First-principles data

Crystal, Space group, System, Theory, Remark, Result
tetragonal CuAgLa2 (110) surface, P4/mmm, 7.9 Å thick, HISS, -, electronic density of states near the Fermi level (within about 0.2 eV) 0.805 states/eV per atom
orthorhombic Mo2WNb, Immm, -, optB86b-vdW, -, electronic density of states near the Fermi level (within about 0.2 eV) 0.459 states/eV per atom; average vF 7.540 10⁵ m/s
cubic CoSnGe (110) surface, F-43m, 14.5 Å thick, DFT (LDA), "doubtful: the k-mesh, or the interpolation on it, may be too coarse", electronic density of states near the Fermi level (within about 0.2 eV) 0.623 states/eV per atom
hexagonal AuZr2C, P6_3/mmc, "B_C defect, site fraction 1/8", r²SCAN+rVV10, -, substitutional energy 0.96 eV